Computed values

crystal, symmetry, system, functional, remark, magnetic moment [μB/atom]
FeCuP2O6, R3, -, DFT-PBEsol, -, 0.5
MnCoZn2, I4/mmm, at 3 GPa, PBEsol+SOC, -, 1.1
CoPtCu₅, R3m, using the CoPtNi₅ cell parameters, DFT-r2SCAN, -, 0.2
Cr₂AlInSe₆, Cm, (001)-layered antiferromagnetic order, TM, -, 0.0
Ti₂Co₃Ni₂Al₃, P4mm, -, PBEsol+SOC, -, 0.1
HfFeIr6, Fm-3m, -, MS1, not the ground state, 0.4
Co₂NiAl₂, R3m, -, DFT-r2SCAN, -, 0.5
Fe₁₃Ge₃, Pm-3m, -1.5% axial strain in the [110] direction, DFT-PBEsol, -, 1.5
TaIrCo4, F-43m, +0.75% biaxial strain in the (001) plane, DFT (LDA), -, 0.6
CsCoO2, Fd-3m, -, HLE17, -, 1.0
IrCoAl₂, P4/mmm, -, WC, -, 0.1
Ba₂FeO₅, I4mm, ++− spin pattern, DFT-PBEsol, -, 0.1
Cu₂FeSiS₄, Pmn2₁, parallel spins, DFT-PBEsol, -, 0.5
CoCu, Pm-3m, -, optB88-vdW, -, 0.7
Rh₅Co, P-3m1, -, DFT-PBEsol, -, 0.3
Fe₅Zn₄Si, P4/mmm, -, BEEF-vdW, -, 0.9
FeAg₃F₇, Cmmm, -, DFT-r2SCAN, -, 0.4
Mn₄NO, I4₁md, -, DFT-PBEsol, not the ground state, 1.4
Ba2MnB2O6, C2/m, spins ferromagnetic, vdW-DF-cx, -, 0.5
NdCu2BiO2Se2, P4mm, -, DFT-PBEsol, -, 0.4
KMoBr6, R-3m, on the lattice of RbMoBr6, DFT-HSE06, -, 0.1
V₄CdO₁₀, Amm2, +1.5% axial strain in the [001] direction, HSE12, -, 0.1
SmLa₂O₄Cl, P4/mmm, -, PBEsol+U, -, 0.6
Fe₆CdSi, R-3m, -, DFT-PBEsol, -, 1.5
NbMn2Ga, Fm-3m, on the lattice of MoMn2Ga, r2SCAN+rVV10, -, 1.3
La2FeGaC, P4/mmm, on the lattice of Sc2FeGaC, DFT-HSE06, -, 0.3
Ti₂Cu₃Ga, Cmmm, -, BEEF-vdW, -, 0.4
HfMnO₄, P2₁/c, -, r2SCANh, -, 0.0
Ru4IrCoSi2, P-4m2, -, v2-sregTM, -, 0.2
Nd₂AlNO₃, I4mm, -, BEEF-vdW, -, 0.9
BaCaIr₂O₈, C2, -, DFT-PBEsol, -, 0.2
Fe₃Pt₂PdNi₆, Pmm2, -, DFT-HSE06, -, 1.4